First-principles data

r2SCAN meta-GGA gives BaAgZnGe2 (space group I-4m2) a field gradient Vzz (Zn) of -1.92 ×10²¹ V/m², a field gradient's asymmetry (Zn) of 0.00, a quadrupole coupling size (Zn) of 5.66 MHz, a highest NQR line (Zn) of 1.70 MHz, a field gradient Vzz (Ge) of 5.94 ×10²¹ V/m² and a field gradient's asymmetry (Ge) of 0.43.
r2SCAN meta-GGA gives orthorhombic CoNiPd4 (space group Cmmm, #65) an absorption of a small sphere in water (400 to 700 nm) of 15 μm²/μm³ and an absorption of a small sphere in water (700 to 1350 nm) of 3.3 μm²/μm³.
r2SCAN+U gives monoclinic Sr2MnMoO6 an electron effective mass of 3.00 electron masses.
r2SCAN meta-GGA gives cubic CsY(SeO3)2 (space group Pa-3, #205) an electrons per atom (filled shells, O 2p) of 4.9 and a band centre from the valence band top (filled shells, O 2p) of -2.66 eV.
r2SCAN meta-GGA predicts that YRhGa6 (space group P4/mmm) has a width of hyperbolic range of 0.00 eV and a mean interband ε2 from 800 to 2500 nm of 38.
r2SCAN meta-GGA predicts that orthorhombic Cu2CdGeTe2S2 (space group Fmm2, #42) has a field gradient Vzz (S) of 11.8 ×10²¹ V/m², a field gradient's asymmetry (S) of 0.20, a quadrupole coupling size (S) of 19.8 MHz and a highest NQR line (S) of 9.95 MHz.
r2SCAN shifted to the HSE06 gap gives orthorhombic KCu2VSe4 (space group Ama2, #40) a calculated onset above band gap of 0.12 eV, an onset of direct absorption at 10 per μm of 2.23 eV, a direct absorption at 589 nm of 6.0 per μm and an efficiency of an ideal solar cell 0.5 μm thick by direct absorption of 23.8 %.
r2SCAN meta-GGA predicts that tetragonal Sc2Ru5AlSi2 (space group P4/mbm, #127) has a quadrupole coupling size (Al) of 3.21 MHz, a highest NQR line (Al) of 0.964 MHz, a field gradient Vzz (Si) of 0.56 ×10²¹ V/m² and a field gradient's asymmetry (Si) of 0.93.
r2SCAN+rVV10 gives triclinic AgTcH2Cl8 (space group P-1, #2) a hole mass (at 11° from the normal to the ab plane) of 2.2 m_e, a hole mass (at 14° from a) of 5.6 m_e and a hole mass (at 8° from the normal to the ac plane) of 9.1 m_e.
r2SCAN meta-GGA predicts that cubic CoNiZnGa (space group F-43m, #216) has a mean Bader basin volume (Co) of 11.9 Å³, a mean Bader basin volume (Ni) of 12.2 Å³, a mean Bader basin volume (Zn) of 11.0 Å³ and a mean Bader basin volume (Ga) of 12.1 Å³.
HSE06 hybrid DFT predicts that C13H9BrN4 (space group Cc) has a calculated least direct gap of 3.76 eV and a calculated band gap with spin-orbit coupling of 3.75 eV.
r2SCAN+U gives trigonal Ba3CaPu2O9 (space group P321, #150) a nearest neighbours (Pu–O) of 2.08 Å, a nearest neighbours (Ca–O) of 2.31 Å and a nearest neighbours (Ba–O) of 2.74 Å.
r2SCAN+rVV10 gives BaGa2HfCl8 (space group P2/m) an electrons per atom (filled shells, Ba 5p) of 6.0, a band centre from the valence band top (filled shells, Ba 5p) of -12.23 eV, an electrons per atom (filled shells, Ga 4s) of 2.0, a band centre from the valence band top (filled shells, Ga 4s) of -2.72 eV, an electrons per atom (filled shells, Ga 4p) of 0.8 and an electrons per atom (filled shells, Hf 5d) of 2.4.
r2SCAN+U+rVV10 predicts that monoclinic Fr2NiI4 (space group P21/m, #11) has a volume of 46.0 Å³ per atom.
r2SCAN meta-GGA predicts that TiCrAl (space group Amm2) has a formation energy of -0.16 eV per atom.
r2SCAN meta-GGA gives hexagonal Ni6Zn2Al (space group P-62m, #189) a plasma frequency of 5.01 eV, a rms Fermi velocity of 4.36 ×10⁵ m/s, a resistivity times mean free path of 8.77 ×10⁻¹⁶ Ω m², a lowest plasma frequency of 4.34 eV, a highest plasma frequency of 6.14 eV and a resistivity times mean free path along best axis of 5.24 ×10⁻¹⁶ Ω m².